{"compound": "uncovered (0001) face of ruthenium", "system": "gain peak (mostly the C-O stretch of CO bonded to W; the lower in wavenumber of 2 such) in the infrared difference spectrum (after less before, reacting groups only, field normal to the surface, 20 cm-1 line width) of the step W(CO)6 → W(CO)5* + CO*, cell covering 1.0 square nanometres", "method": "r²SCAN+rVV10", "remark": "such values missed their lab check in r2SCAN+rVV10; the product may have lower forms", "harmonic wavenumber [cm-1]": 2043}
{"compound": "NiSi₂", "space_group": "Fm3̄m", "system": "vacancy-assisted Ca migration, Si-substitutional, in a pair with V_Si, rich limits at Δμi = 0 or zero vacancy formation energy, whichever is reached first, without other compounds", "method": "RPBE on r²SCAN geometries", "remark": "the same calculation in r2SCAN missed its lab check; diffusion in real samples may be far faster", "activation energy of diffusion with equilibrium vacancies (Ni-rich) [eV]": 0.77, "activation energy of diffusion with equilibrium vacancies (Si-rich) [eV]": 1.24}
{"compound": "amorphous In-Zn oxide (In:Zn = 1:2)", "system": "O atom (bonded to 2 In and 2 Zn; 2.42 Å from the defect) at interstitial H (charge -1; as H on metal; nearest metals Zn at 1.7 Å, Zn at 1.8 Å, In at 2.9 Å, Zn at 3.0 Å and Zn at 3.2 Å)", "method": "r²SCAN", "remark": "such values missed their lab check; a learned potential made the glass; usually not the lowest form at this charge", "quadrupole coupling C_Q of ¹⁷O [MHz]": 1.44, "field-gradient asymmetry η": 0.37}
{"compound": "MgO", "system": "complex of Ti incorporated on the Mg sublattice and B incorporated on the Mg sublattice, charge -1, spin 1, about Cs symmetry, nucleus: O with 1 B at 1.35 Å, 4 Mg at 2.02 to 2.26 Å and 1 Ti at 2.28 Å, 2.28 Å from the atom with the most spin", "method": "HSE06", "net p spin on the atom (in its PAW sphere) [electrons]": 0.015}
{"compound": "Al₃Ta", "space_group": "I4/mmm", "system": "complex of the Al vacancy and an O interstitial defect, vacant Al 2b site, D0_22 (TiAl3-type) lattice", "method": "RPBE + defect scattering theory", "remark": "not checked against measurements; only the initial slope, as a whole at.% may add far less; spin-orbit coupling would change it; probably only metastable against splitting into two defects", "residual resistivity in the dilute limit (averaged over directions) [μΩ cm per at.%]": 173}
{"compound": "beryllium-doped GaAlAs₂ (P-4m2) with [Be_Al] = 1.4×10²¹ cm⁻³ (12.5% of that sublattice)", "system": "atomically ordered alloy, neutral dopants on a regular lattice, r2SCAN cell of the dopant-free crystal, SOC off", "method": "LAK on r²SCAN geometries", "remark": "not checked against measurements", "dopant scattering potential for holes (rms matrix element times cell volume, between states 0.78 Å⁻¹ apart and 0.23 eV from the band edge) [eV Å³]": 33}
{"compound": "GaN", "system": "complex of the Ga vacancy and S incorporated on the N sublattice, overall spin moment 2 μB when the defect charge is 0, 1 μB when it is -1", "method": "r²SCAN + one-dimensional multiphonon theory with HSE06 coupling", "remark": "from an extrapolated curve; such values missed their lab check badly, and real capture can be far faster", "direct multiphonon capture cross-section at 300 K (electron capture at charge 0) [cm²]": 4e-21}
{"compound": "the gas-phase abstraction Co(EtCp)2 + CH3 → Co(cyclo[C(CH2CH2)CHCHCHCH])(EtCp) + CH4", "method": "ωB97M-V//ωB97X-D3(BJ)", "Eckart tunneling factor at the highest transition state (100 °C)": 14, "Eckart tunneling factor at the highest transition state (200 °C)": 4.4, "Eckart tunneling factor at the highest transition state (300 °C)": 2.7, "Eckart tunneling factor at the highest transition state (400 °C)": 2}
{"compound": "amorphous InGaZnO4 (cooled at 270 K/ps)", "system": "O vacancy holding one H (charge 0; as H on metal; the missing O was bonded to 2 In and 1 Ga; nearest metals Ga at 1.9 Å, In at 2.3 Å, Zn at 2.7 Å, In at 2.7 Å and In at 3.6 Å)", "method": "LAK on r²SCAN geometries", "remark": "not checked against measurements; a learned potential made the glass; it may ionize in a larger cell; this form is never the stable one in HSE06", "standard deviation of the whole ESR pattern from In, Ga and H hyperfine splittings [mT]": 175.4, "standard deviation of the whole ESR pattern from In, Ga and H hyperfine splittings (without the nucleus that adds most) [mT]": 22.9, "participation ratio of the spin (as a share of a cell of about 170 atoms)": 0.021}
{"compound": "amorphous InGaZnO_x (In/Ga/Zn molar ratio 1/2/1)", "system": "O atom (bonded to 3 Ga; 3.01 Å from the defect) at an O vacancy (charge 0; the missing O was bonded to 1 In, 1 Ga and 1 Zn; nearest metals In at 1.3 Å, Ga at 1.7 Å, Zn at 3.2 Å, In at 3.4 Å and Zn at 3.5 Å)", "method": "r²SCAN", "remark": "not checked against measurements; a learned potential made the glass; includes a lasting rearrangement of the glass; with the core hole its sign may differ", "initial-state O 1s binding-energy shift (relative to its element's mean in the defect-free film) [eV]": 0.77, "initial-state O 1s binding-energy shift (relative to the same atom without the defect) [eV]": -0.31}
{"compound": "beta-Si₃N₄", "system": "complex of Ge incorporated on the Si sublattice and C incorporated on the Si sublattice, overall spin moment 1 μB when the defect charge is -1, 0 μB when it is -2", "method": "HSE06 + one-dimensional multiphonon theory", "remark": "from an extrapolated curve; other routes probably dominate; such values missed their lab check badly, and real capture can be far faster", "direct multiphonon capture cross-section at 300 K (hole capture at charge -2) [cm²]": 1.7e-19, "direct multiphonon capture cross-section at 150 K (hole capture at charge -2) [cm²]": 2e-19, "direct multiphonon capture cross-section at 450 K (hole capture at charge -2) [cm²]": 3e-19, "direct multiphonon capture coefficient at 300 K (hole capture at charge -2) [cm³/s]": 1.9e-12, "activation energy of the capture cross-section near 300 K (hole capture at charge -2) [eV]": 0.02}
{"compound": "BN", "space_group": "P6₃/mmc", "system": "(101̄0) slab, layered hexagonal structure, 17.3 Å slab, cut between atomic planes 1.44 Å apart, with B and N outermost on both sides, reconstructed in a cell of 2.50 × 13.05 Å, for the B atom 0.04 Å below the outermost atom", "method": "r²SCAN+rVV10", "remark": "the clean faces are a reconstruction, which may need heat to form; may depend on the slab's thickness; the slab may have begun to change phase, so it may depend on the thickness", "Bader charge [e]": 2.27, "shortest B-N distance [Å]": 1.451}
{"compound": "C", "space_group": "Fd3̄m", "system": "complex of a Sn substitutional and a Be substitutional, charge 0, atom: Sn with 6 C at 1.96 to 2.30 Å and 1 Be at 2.06 Å, part of the defect", "method": "r²SCAN ΔSCF", "remark": "such values missed their lab check, which had only other elements; one k-point can split like atoms by about 0.3 eV", "core-level Sn 3d binding-energy shift (relative to Sn on C's site at charge 0) [eV]": 0.27, "initial-state part of the Sn 3d shift (relative to Sn on C's site at charge 0) [eV]": 0.17, "final-state (screening) part of the Sn 3d shift (relative to Sn on C's site at charge 0) [eV]": 0.10}
{"compound": "monoclinic (P21/c) ZrO₂ with Al on 6.25% and Si on 3.12% of cation sites and compensating vacancies on 1.56% of O sites", "system": "σ = 0, single SQS configuration, Zr₂₉Al₂SiO₆₃", "method": "r²SCAN", "remark": "not checked against measurements; the polar phase is strongly distorted; the monoclinic phase is strongly distorted", "energy relative to the polar Pca21 phase [meV per formula unit]": -37.3}
{"compound": "WSe₂", "system": "Se recoil, 2H, bonded to 3 W, 150 atoms at 0 K, r2SCAN+rVV10 lattice, kick [-0.11 -0.89 1 -0.55], 104° off bond, 1.2 Å impact parameter with the Se atom 4.9 Å ahead, one run after a 11.9 eV kick", "method": "HSE06 on r²SCAN geometries", "remark": "not checked against measurements; may be off, as a trajectory didn't conserve energy well", "potential energy over the perfect crystal's (at the trajectory's highest frame) [eV]": 10.29}
{"compound": "amorphous InGaZnO_x (In/Ga/Zn molar ratio 4/1/1)", "system": "O atom (bonded to 3 In and 1 Zn; 3.29 Å from the defect) at an O vacancy with one H 2.5 Å away (charge -1; as H on metal; the missing O was bonded to 4 In; the metals nearest to the vacant site are In at 1.9 Å, In at 2.0 Å, In at 2.0 Å, In at 2.4 Å and In at 3.7 Å)", "method": "LAK on r²SCAN geometries", "remark": "such values missed their lab check; a learned potential made the glass; the structure isn't a minimum in HSE06; it may ionize in a larger cell; metals trap two of the electrons, and in HSE06 such forms are almost never as stable as charge +1; includes a lasting rearrangement of the glass", "quadrupole coupling C_Q of ¹⁷O [MHz]": 2.89}
{"compound": "amorphous Ga-Zn-O with Ga:Zn = 5:1", "system": "Zn atom (neighbours O at 1.90, 1.95 and 1.98 Å; nearest metal Ga at 3.02 Å; 2.55 Å from the defect) at interstitial H (charge +1; as a hydroxyl; nearest metals Ga at 2.3 Å, Ga at 2.5 Å, Zn at 2.6 Å, Ga at 2.6 Å and Zn at 3.1 Å)", "method": "LAK ΔSCF on r²SCAN geometries", "remark": "not checked against measurements; a learned potential made the glass; without the cell's charged background, about 0.2 eV higher per unit of positive charge", "core-level Zn 2p binding-energy shift (relative to its element's mean in the defect-free film) [eV]": 0.68}
{"compound": "the aqueous cleavage of the Si-O bond of Si(OH)3-OPO(OH)2 (a cluster model of phosphosilicate glass) by F⁻ with NH4⁺", "system": "3 further explicit waters, etchant at 1 mol/L, its parts already together, associative path", "method": "PBE0-D3(BJ)/SMD//B3LYP-D4", "remark": "this method missed its lab check", "Gibbs energy of the reactant complex relative to the separated reactants (25 °C) [kJ/mol]": -39.1, "Gibbs energy of the first transition state relative to the separated reactants (Si-F forms, 25 °C) [kJ/mol]": 2.3, "Gibbs energy of the intermediate relative to the separated reactants (adduct, 25 °C) [kJ/mol]": -37.4, "Gibbs energy of the second transition state relative to the separated reactants (Si-O breaks, 25 °C) [kJ/mol]": -26.1, "Gibbs energy of the product complex relative to the separated reactants (25 °C) [kJ/mol]": -53.8}
{"compound": "H/Si(110) at a coverage of one H on every top-layer Si atom", "system": "etch step (*Si)(*SiH)SiF2 + F2(g) → (*Si)SiF3 + *SiHF (F2 breaking the Si-Si chain bond; once the site has reacted with 1 HF), computational cell spanning 1.25 nm² in the surface plane", "method": "r²SCAN+rVV10", "remark": "this method missed its lab check on barriers; a lower path may exist; for an etchant aimed at that atom, though a free one may go elsewhere; no saddle was found", "activation barrier (from the start of the path) [eV]": 0.00}
{"compound": "amorphous In-Ga-O with In:Ga = 2:1", "system": "In atom (bonded to 5 O; 3.01 Å from the defect) at interstitial H (charge +1; as a hydroxyl; nearest metals In at 2.5 Å, In at 2.6 Å, In at 2.8 Å, Ga at 2.9 Å and In at 3.0 Å)", "method": "r²SCAN", "remark": "such values missed their lab check, which had only other elements; a learned potential made the glass; includes a lasting rearrangement of the glass", "quadrupole coupling C_Q of ¹¹⁵In [MHz]": -144, "field-gradient asymmetry η": 0.86}
{"compound": "the reaction Mo(NH3)I2* → Mo(NH3)I* + I* on Mo/N-terminated β-Mo2N(001)", "method": "RPBE//rev-vdW-DF2", "remark": "this method puts whole depositions too far uphill", "reaction energy (each species adsorbed separately) [eV]": -0.24}
{"compound": "reaction SiH₃Cl* → SiH₂Cl* + H* on Si-terminated IrSi(011) (axes b < a < c) precovered with 19.1 Ir per nm²", "system": "1.57 nm² of surface per periodic cell", "method": "rev-vdW-DF2", "remark": "this method missed its lab check on clean surfaces' barriers; the saddle is mainly another motion than the bond's breaking", "energy of the transition state relative to the gas-phase reactant [eV]": -0.50}
{"compound": "(001)-oriented polar orthorhombic Hf₀.₅Zr₀.₅O₂ (space group Pca2_1) between short-circuited (111)-oriented palladium electrodes", "system": "thickness = 8 cation planes, ordered alloy configuration, misfit strain applied to the fcc Pd electrodes, abrupt interfaces and a single domain assumed, polarization w.r.t. nonpolar cubic fluorite", "method": "TASK on r²SCAN+rVV10 geometries", "remark": "the same calculation in r2SCAN+rVV10 missed its lab check; the electrode is strained by up to 5.4%; includes any change in the interface's bonding", "change in the electron barrier on polarization switching (pointing away from the electrode minus toward it) [eV]": -0.69}
{"compound": "single sheet of AlTe in the GaSe structure type on a polar single sheet of In₂S₃ in the α-In₂Se₃ structure type", "system": "commensurate 1×1-on-1×1 stacking, mismatch taken up by the polar layer, P pointing into the GaSe-type AlTe placed on the fourfold-coordinated face", "method": "HSE06-D3(BJ) on r²SCAN+rVV10 geometries", "remark": "not checked against measurements", "electrostatic potential step (vacuum above minus below) [V]": 1.676}